Calculated properties

r²SCAN run on tetragonal Ca5Ag2Au (space group I4/mcm, No. 140) finished: mean Ca Bader volume = 17.5 Å^3, mean Ag Bader volume = 40.6 Å^3, mean Au Bader volume = 58.0 Å^3
r²SCAN run on tetragonal Sr2Rh4ZnGe3 (space group P-4m2, No. 115) finished: mean Sr Bader volume = 17.3 Å^3, mean Rh Bader volume = 21.2 Å^3, mean Zn Bader volume = 14.2 Å^3, mean Ge Bader volume = 17.5 Å^3
r2SCAN+U run on tetragonal BaAcCrO4 (space group I4mm, No. 107) finished: mean Ba Bader volume = 21.7 Å^3, mean Cr Bader volume = 7.6 Å^3, mean Ac Bader volume = 21.2 Å^3, mean O Bader volume = 13.0 Å^3
r2SCAN+rVV10 run on trigonal InTi3Se6 (space group P-3m1, No. 164) finished: mean In Bader volume = 27.8 Å^3, mean Ti Bader volume = 9.6 Å^3, mean Se Bader volume = 27.9 Å^3
r2SCAN+rVV10 run on monoclinic LiAlP2Se6 (space group C2, No. 5) finished: mean Li Bader volume = 3.8 Å^3, mean Al Bader volume = 5.8 Å^3, mean P Bader volume = 14.7 Å^3, mean Se Bader volume = 31.9 Å^3
r²SCAN run on hexagonal TiPtGa (space group P6_3/mmc, No. 194) finished: mean Ti Bader volume = 10.3 Å^3, mean Pt Bader volume = 22.5 Å^3, mean Ga Bader volume = 13.1 Å^3
r2SCAN+rVV10 run on monoclinic CaAsI (space group P2_1/m, No. 11) finished: mean Ca Bader volume = 14.2 Å^3, mean As Bader volume = 27.2 Å^3, mean I Bader volume = 45.3 Å^3
r²SCAN run on Fe2Pd8Sn (space group C2/m) finished: mean Fe Bader volume = 10.7 Å^3, mean Pd Bader volume = 16.0 Å^3, mean Sn Bader volume = 15.6 Å^3